First-principles data

According to r²SCAN+rVV10, C28H26N4O8 (P-1, No. 2) has a nearest-neighbour H–O distance of 1.04 Å, a nearest-neighbour C–H distance of 1.08 Å, a nearest-neighbour C–O distance of 1.22 Å, a nearest-neighbour C–N distance of 1.33 Å and a dNN(C–C) of 1.38 Å.

According to r²SCAN+rVV10, C10H8Br2Cl2CuN2 (P21/c) has a nearest-neighbour H–C distance of 1.08 Å, a nearest-neighbour N–C distance of 1.34 Å, a dNN(C–C) of 1.38 Å, a nearest-neighbour C–Cl distance of 1.73 Å, a nearest-neighbour N–Cu distance of 2.01 Å and a nearest-neighbour Cu–Br distance of 2.44 Å.

At the r2SCAN meta-GGA level, AcTiO2N (P21, No. 4) shows a nearest-neighbour Ti–N distance of 1.84 Å, a nearest-neighbour Ti–O distance of 1.99 Å and a nearest-neighbour Ac–O distance of 2.56 Å.

At the r2SCAN meta-GGA level, BaAu3In (Cmcm) shows a nearest-neighbour Au–In distance of 2.72 Å, a dNN(Au–Au) of 2.79 Å and a nearest-neighbour Ba–Au distance of 3.37 Å.

At the r²SCAN+U level, MnO(PO4) (C2/c, No. 15) shows a nearest-neighbour P–O distance of 1.53 Å and a nearest-neighbour Mn–O distance of 1.86 Å.

According to r2SCAN meta-GGA, TiFe2P2 (P-3m1, No. 164) has a nearest-neighbour Fe–P distance of 2.20 Å and a nearest-neighbour Ti–P distance of 2.59 Å.

According to r2SCAN meta-GGA, CaAg2(SeO3)2 (C2/m, No. 12) has a nearest-neighbour Se–O distance of 1.67 Å, a nearest-neighbour Ca–O distance of 2.37 Å and a nearest-neighbour Ag–O distance of 2.48 Å.

At the r2SCAN meta-GGA level, Ca2Zn3Ga5 (P-4m2) shows a nearest-neighbour Zn–Ga distance of 2.45 Å, a dNN(Zn–Zn) of 2.55 Å, a dNN(Ga–Ga) of 2.61 Å and a nearest-neighbour Ca–Zn distance of 3.17 Å.

At the r2SCAN meta-GGA level, Mn2CrGa (P4/mmm, No. 123) shows a nearest-neighbour Mn–Cr distance of 2.67 Å and a nearest-neighbour Mn–Ga distance of 2.67 Å.

At the r2SCAN meta-GGA level, BaCa2Au6 (Immm, No. 71) shows a dNN(Au–Au) of 2.75 Å, a nearest-neighbour Ca–Au distance of 3.00 Å and a nearest-neighbour Ba–Au distance of 3.25 Å.

According to r2SCAN meta-GGA, terbium trihydride (Fm-3m, No. 225) has a dNN(H–H) of 2.24 Å and a nearest-neighbour Tb–H distance of 2.24 Å.

At the r²SCAN+U level, CoAs2O4 (P42/m, No. 84) shows a nearest-neighbour As–O distance of 1.73 Å and a nearest-neighbour Co–O distance of 2.04 Å.

According to r2SCAN meta-GGA, LaY3Rh4 (R-3m, No. 166) has a nearest-neighbour Y–Rh distance of 2.90 Å and a nearest-neighbour La–Rh distance of 3.01 Å.

According to r²SCAN+rVV10, CsRb2Pa3S8 (Cm, No. 8) has a nearest-neighbour Pa–S distance of 2.65 Å, a nearest-neighbour Rb–S distance of 3.15 Å and a nearest-neighbour Cs–S distance of 3.26 Å.

According to r2SCAN meta-GGA, Sr2In3Sn (Cm) has a dNN(In–In) of 2.95 Å, a nearest-neighbour In–Sn distance of 3.03 Å, a nearest-neighbour Sr–In distance of 3.45 Å and a nearest-neighbour Sr–Sn distance of 3.48 Å.

At the r²SCAN+rVV10 level, C12H10Cl2N2O4Pd (P-1, No. 2) shows a nearest-neighbour Pd–Cl distance of 2.31 Å.

According to r2SCAN meta-GGA, Ti2V2Ga (C2/m, No. 12) has a dNN(V–V) of 2.52 Å, a nearest-neighbour Ti–V distance of 2.63 Å and a nearest-neighbour V–Ga distance of 2.75 Å.

According to r2SCAN meta-GGA, Cs2TeO4 (Pnma) has a nearest-neighbour Te–O distance of 1.82 Å and a nearest-neighbour Cs–O distance of 2.90 Å.

At the r2SCAN meta-GGA level, Ca5Pd2Sb (I4/mcm, No. 140) shows a dNN(Pd–Pd) of 2.74 Å, a nearest-neighbour Ca–Pd distance of 3.04 Å and a nearest-neighbour Ca–Sb distance of 3.34 Å.

According to r2SCAN meta-GGA, Ba2SrCa (P2/m) has a dNN(Ba–Ba) of 4.13 Å, a nearest-neighbour Ba–Ca distance of 4.22 Å and a nearest-neighbour Ba–Sr distance of 4.24 Å.

At the r2SCAN meta-GGA level, MgNiRhSb (F-43m, No. 216) shows a nearest-neighbour Mg–Ni distance of 2.70 Å, a nearest-neighbour Mg–Rh distance of 2.70 Å and a nearest-neighbour Ni–Sb distance of 2.70 Å.

According to r2SCAN meta-GGA, Sc2AuAl3 (R-3m, No. 166) has a nearest-neighbour Au–Al distance of 2.65 Å and a nearest-neighbour Sc–Al distance of 3.11 Å.

At the r2SCAN meta-GGA level, Sr4Ir (I41/amd, No. 141) shows a nearest-neighbour Sr–Ir distance of 2.95 Å.

According to r2SCAN meta-GGA, Sc2Pd3Au3 (R32, No. 155) has a nearest-neighbour Pd–Au distance of 2.63 Å and a nearest-neighbour Sc–Pd distance of 2.84 Å.

According to r²SCAN+rVV10, FrCuO (Cmcm, No. 63) has a nearest-neighbour Cu–O distance of 1.81 Å and a nearest-neighbour Fr–O distance of 3.12 Å.

According to r2SCAN meta-GGA, Ti2V2Ni (I4/mmm, No. 139) has a dNN(V–V) of 2.56 Å and a nearest-neighbour Ti–Ni distance of 2.62 Å.

According to r2SCAN meta-GGA, Gd3Si2S8Cl (C2/c, No. 15) has a nearest-neighbour Si–S distance of 2.11 Å, a nearest-neighbour Gd–Cl distance of 2.63 Å and a nearest-neighbour Gd–S distance of 2.84 Å.

At the r²SCAN+rVV10 level, CuAlI2Br2 (C2, No. 5) shows a nearest-neighbour Al–Br distance of 2.33 Å, a nearest-neighbour Cu–Br distance of 2.48 Å and a nearest-neighbour Al–I distance of 2.55 Å.

At the r2SCAN meta-GGA level, ZrBeGe (P63/mmc, No. 194) shows a nearest-neighbour Be–Ge distance of 2.18 Å and a nearest-neighbour Zr–Be distance of 2.85 Å.

At the r2SCAN meta-GGA level, Fe2Rh3 (P-3m1) shows a nearest-neighbour Fe–Rh distance of 2.54 Å.

At the r2SCAN meta-GGA level, CaNiSn2 (P21/m, No. 11) shows a nearest-neighbour Ni–Sn distance of 2.47 Å and a nearest-neighbour Ca–Sn distance of 3.36 Å.

According to r2SCAN meta-GGA, La2FePt3Si4 (P-4m2) has a nearest-neighbour Pt–Si distance of 2.44 Å, a nearest-neighbour Fe–Si distance of 2.47 Å and a nearest-neighbour La–Si distance of 3.26 Å.